According to r2SCAN, Mo_Ti in rutile (TiO2) (spin-polarized, total moment 0 μB at charge state +2 and 1 μB at charge state +1) (remark: depends on the cell's size) has a ΔQ (+2/+1) of 2.51 amu^½ Å and a largest shift in atomic position between the relaxed +2 and +1 charge states of 0.11 angstrom.
According to HSE06, O on As's site near the interface of Al2O3 on As-terminated In0.5Ga0.5As(001) (9.4 Å into the In0.5Ga0.5As from interface 2, the lower As-terminated (001) face of In0.5Ga0.5As against Al2O3, at a site bonded to 2 Ga + 2 In) (remark: one site in one model; one charge is only metastable; this method missed its lab check; includes rebonding) has a ΔQ (+1/-1) of 15.0 amu^½ Å.